DFT results

r²SCAN predicts that orthorhombic Hf$_2$Zn$_2$Sn in #65 has a size of the Zn NMR quadrupolar coupling C$_Q$ of 9.86 MHz, a highest pure quadrupole resonance frequency of zinc of 2.95 MHz, an electric field gradient V$_{zz}$ at Sn of -11.7 ×10²¹ V/m² and a (V$_{xx}$ − V$_{yy}$)/V$_{zz}$ at the Sn site of 0.98.

r²SCAN predicts that orthorhombic Zr$_4$Rh$_3$Cu in #47 has a L* (CIELAB colour) of 76, an a* value of 7, a b* value of 20 and a colour coordinate C* (CIELAB) of 21.

r²SCAN gives tetragonal AuSb$_2$O$_6$ in #136 a nearest-neighbour Sb–O distance of 1.97 angstrom and a nearest-neighbour Au–O distance of 2.15 angstrom.

r²SCAN predicts that tetragonal CaLa$_4$Pt$_4$ in #87 has an absorption cross section per unit volume of a small sphere in water from 400 to 700 nm of 25 μm²/μm³ and an absorption cross section per unit volume of a small sphere in water from 700 to 1350 nm of 5.4 μm²/μm³.

r2SCAN+U gives monoclinic Ca$_2$PuRuO$_6$ in #14 a volume of 12.9 Å³/atom.

r2SCAN+rVV10 shifted to the HSE06 gap predicts that C9H9Cl2NO in P-1 has a threshold energy for direct absorption of 1 per micrometer of 4.30 eV, a computed absorption onset relative to the band gap of 0.00 eV, a threshold energy for direct absorption of 10 per micrometer of 4.46 eV, an optical absorption coefficient for vertical transitions at a wavelength of 589 nm of 0.00 per μm and an ideal solar cell efficiency η (thickness L = 0.5 μm, direct absorption) of 0.0 %.

r2SCAN+rVV10 predicts that Rb3YSc2Te6 in C2/m has an electron effective mass at 2° from the normal to the ab plane of 1.0 m_0 and an electron mass transverse to that direction of 0.56 m_0.

r²SCAN predicts that rhombohedral Mg$_2$Ga$_3$CrS$_8$ in #166 has a VB1–VB2 splitting in the spin channel of the VBM of 0.00 eV.

r²SCAN predicts that SrZnGa in C2/m has an average interband dielectric loss factor ε″ over the 800–2500 nm band of 25.

r²SCAN gives orthorhombic La$_2$YRhAl$_3$Si$_2$ in #38 a L* (CIELAB colour) of 77, an a* value of 0.00, a b* value of 3 and a colour coordinate C* (CIELAB) of 3.

r²SCAN gives monoclinic Ba$_2$ZnSn in #11 a position of the reflectivity dip of 570 nm and a reflectivity at the dip of 41 %.

HSE06 gives monoclinic Sr$_2$AcPaP$_4$ in #10 a computed VBM–CBM gap of 0.73 eV.